perovskite-type SrTiO3, stress-free, space group Cc by r2SCAN+rVV10 (remark: not checked against measurements) => mean bond length of Sr 2.743 Å, effective coordination number of Sr 11.7, mean bond length of Ti 1.949 Å, effective coordination number of Ti 5.9